Simulation summary

compound	symmetry	method	result
CrB-type YGe	-	phonons alone in r2SCAN, at 300 K	electronic mean free path ℓ at room temperature 7.5 nm
PtAg4AlO2	P-3m1	r2SCAN meta-GGA	volume per atom 13.8 Å³/atom